Calculated properties

ordered HgS$_{0.8}$Te$_{0.2}$ (I$\bar{4}$m2) was studied in Stillinger-Weber (force field), where its volume per atom equals 26.6 A^3/atom.